Calculated properties

According to r2SCAN+rVV10, 4H-SiC(000-1) with one H on each top C atom, after adsorbing 24.4 O per nm² (surface unit cell of 0.98 nm²) (remark: a rebuilt layer, which a real surface needn't reach; on the hexagonally stacked one of this polytype's two terraces) has a mean Bader charge before the modification (lifted surface Si bonded to 2 O of the added atoms) of 2.91 e, a mean Bader charge after the modification (lifted surface Si bonded to 2 O of the added atoms) of 3.20 e, a mean length of the intact back bonds to C before the modification (lifted surface Si bonded to 2 O of the added atoms) of 1.873 Å and a mean length of the intact back bonds to C after the modification (lifted surface Si bonded to 2 O of the added atoms) of 1.834 Å.
At the HISS level, C on Si's site near the interface of Al2O3 on 4H-SiC(0001) (1.0 Å into the 4H-SiC from interface 1, the Si face, (0001), of 4H-SiC against Al2O3, at a site bonded to 3 C + 1 O, Fermi level at the VBM of 4H-SiC, against graphite and Si) (remark: one site in one model; not checked against measurements) shows a formation energy (charge +1) of 4.37 eV.
At the r2SCAN+rVV10 level, the reaction O-H* + Sb(OEt)3 → O-Sb(OEt)2* + EtOH (first ligand exchange) on monoclinic HfO2(-111) with hydroxyl coverages of 2.3 OH/nm² (terminal) and 2.3 OH/nm² (bridging) (surface cell area 1.31 nm²) (remark: crowded by its periodic images; other bonds change too; the saddle may be that of another motion) shows a Bader charge of the reacting H atom at the transition state of 0.62 e and a Bader charge of the reacting Sb atom at the transition state of 1.95 e.
At the r2SCAN molecular dynamics level, one impact of a neutral 35 eV Ar atom on bare a-Al2O3 (0° off-normal, 0 K slab, initial line of flight 0.79 Å from O (z = 0.6 Å) and 0.88 Å from Al (z = 1.2 Å), depth z positive into the slab from the outermost host atom) (remark: one trajectory, not a mean; a learned potential made the glass) shows a kinetic energy of the projectile (at 1 fs) of 35.02 eV, a kinetic energy of the projectile (at 6 fs) of 34.86 eV, a kinetic energy of the projectile (at 11 fs) of 33.38 eV, a kinetic energy of the projectile (at 16.1 fs) of 26.29 eV, a kinetic energy of the projectile (at 23 fs) of 9.29 eV and a kinetic energy of the projectile (at 24.3 fs) of 6.39 eV.
According to optB86b-vdW on r2SCAN geometries, a Sn-for-Nb substitution in Nb2N (space group P-31m) (chemical-potential range limited by precipitation of the pure elements or by vacancies forming spontaneously, without other compounds as competing phases) (remark: not checked against measurements) has a solution energy (Nb-rich, Sn from bulk Sn) of 3.16 eV and a solution energy (N-rich, Sn from bulk Sn) of 1.59 eV.
At the DD-r2SCAN level, a Cr-for-B substitution in c-BN (M_tot = 4 μ_B at q = -1, M_tot = 5 μ_B at q = -2) (remark: such values missed their lab check) shows an emission width at 0 K (hole capture at charge -2) of 0.56 eV.
According to rev-vdW-DF2//r2SCAN+rVV10, GaMe3 adsorbed on α-cristobalite SiO2(101) with 4.9 OCH3 per nm² (coverage 0.61 per nm², reacted: split into GaC2H6 (on O) and C2H6 (with CH3 from the surface, unbound), 1 Ga-C bond opened) (remark: not checked against measurements; other products may be lower) has a reactive adsorption energy from the gas (negative if exothermic) of -2.11 eV.
According to r2SCAN+rVV10//rev-vdW-DF2, the reaction Zr(CH3O)* → Zr* + CH3O* on Al-terminated D023-ZrAl3(110) (remark: the same calculation in rev-vdW-DF2 missed its lab check) has an activation barrier from the adsorbed reactant of 1.48 eV.
At the LC-ωPBE-D3(BJ)/SMD//B3LYP-D4 level, Si–N bond scission in aqueous Si(CH3)(OH)2-NHSiH3, a molecular model of SiCN, by H2O with the aid of NH3 (3 extra explicit H2O, [etchant] = 1 M, associative pathway) (remark: this method missed its lab check; the change with temperature is unreliable; ωB97M-V's Si-N barriers are far below those from measured etch rates) shows a log10 of the Eyring rate per bond in s⁻¹ (80 °C, 1 mol/L of etchant) of -0.5.
According to LAK ΔSCF on r2SCAN geometries, the nearest metal to an H on metal at interstitial H (charge -1) in amorphous ternary oxide containing gallium and zinc in a mole ratio of 1 to 2 (remark: not checked against measurements; a learned potential made the glass; without the cell's charged background, about 0.2 eV higher per unit of positive charge; some sites include a lasting rearrangement of the glass; most sites probably have a lower form) has a core-level Ga 2p binding-energy shift (relative to its element's mean in the defect-free film, mean over 7 sites where that is Ga) of -0.12 eV, a core-level Ga 2p binding-energy shift (relative to its element's mean in the defect-free film, lowest of 7 sites where that is Ga) of -0.51 eV, a core-level Ga 2p binding-energy shift (relative to its element's mean in the defect-free film, highest of 7 sites where that is Ga) of 0.18 eV, a core-level Zn 2p binding-energy shift (relative to its element's mean in the defect-free film, mean over 22 sites where that is Zn) of -0.03 eV, a core-level Zn 2p binding-energy shift (relative to its element's mean in the defect-free film, lowest of 22 sites where that is Zn) of -0.46 eV and a core-level Zn 2p binding-energy shift (relative to its element's mean in the defect-free film, highest of 22 sites where that is Zn) of 0.51 eV.
According to a mean-field microkinetic model on r2SCAN+rVV10//rev-vdW-DF2 (worse than guessing on published processes), thermal ALD of TiSi on Si-terminated TiSi(210) (axes b < c < a) from TiCpCl3, then SiH2I2 (doses: 10 Pa for 2 s then 100 Pa for 10 s, with 5 s purges) (remark: this model missed its lab check; the model has no sink for the precursor's carbon, so any that stays limits growth; some by-products' volatility is assumed; no growth of TiSi, with solid SiC favoured; that may be false, as this functional puts deposition too far uphill) has a net Si growth per cycle (100 °C) of 0.00 atoms/nm², a net Ti growth per cycle (100 °C) of 0.00 atoms/nm², a net Si growth per cycle (200 °C) of 0.00 atoms/nm², a net Ti growth per cycle (200 °C) of 0.00 atoms/nm², a net Si growth per cycle (400 °C) of 0.00 atoms/nm² and a net Ti growth per cycle (400 °C) of 0.00 atoms/nm².
According to RPBE on rescaled rev-vdW-DF2 geometries, Si-terminated CoSi2(111) with one Co atom 3.8 Å below the surface replaced by Pd (remark: the same calculation in rev-vdW-DF2 missed its lab check on pure metals; the thin clean slab is slightly more stable with its upper planes slid) has a substitution energy (Pd taken from solid Pd, Co returned to ferromagnetic solid Co) of 0.63 eV.
At the PBEsol on HSE06 geometries level, Si on the Hf site neighboring an Y-for-Hf substitution in HfSiO4 (space group I41/amd) (charge -2, spin 1/2, about C1 symmetry, nucleus: O with 2 Si at 1.65 to 1.70 Å and 1 Y at 2.39 Å, 1.7 Å from the atom with the most spin) shows an isotropic ¹⁷O hyperfine coupling a of -64.5 MHz, an axial ¹⁷O hyperfine coupling b (A∥ = a + 2b) of -6.99 MHz, a quadrupole coupling eQVzz/h of ¹⁷O of -5.43 MHz and a net spin on the atom (in its Voronoi cell) of 0.045 electrons.
At the HSE06 level, substitutional Y in diamond (C) (M_tot = 1 μ_B at q = +2, M_tot = 0 μ_B at q = +1) (remark: may be a broken-symmetry spin state; the spin is unsure; such energies were too low in their lab check) shows a vertical emission energy if radiative (electron capture at charge +2) of 4.82 eV and a vertical photoionization energy (hole release from charge +2) of 0.47 eV.
According to PBEsol ΔSCF on HSE06 geometries, a Si atom (bonded to 2 Si at 2.31 to 2.34 Å and 1 Ge at 2.44 Å; 0.0 Å from the defect's centre; 0.7 Å into the Si0.5Ge0.5 from the interface) at a Si dangling bond (backed by two Si and one Ge, a centre of the Pb family) (charge -1; 0.7 Å into the Si0.5Ge0.5 from the interface) in a stack of SiO2 on Si0.5Ge0.5(001) strained to Si (remark: atoms' shifts narrowly missed their lab check; one small model of the interface; the alloy is an ordered stand-in; the frozen core made Si's shifts 12% too large in test molecules) has a core-level Si 2p binding-energy shift (relative to the same atom without the defect) of -1.20 eV, an initial-state part of the Si 2p shift (relative to the same atom without the defect) of -0.97 eV and a final-state (screening) part of the Si 2p shift (relative to the same atom without the defect) of -0.23 eV.
At the ωB97M-V//r2SCAN+rVV10 level, the reaction Pb* + 2 F* + 2 SiH4(g) → Pb vacancy + PbH2(g) + 2 SiH3F(g) at a top Pb atom (originally bonded to 7 F) on (111) crystal plane of beta-phase PbF2, as a surface (surface unit cell of 1.35 nm²) (remark: r2SCAN+rVV10 missed its lab check on which materials etch; may include a rearrangement of the surface; the vacancy's form may be peculiar to r2SCAN+rVV10) shows an overall reaction energy per atom removed of 2.59 eV.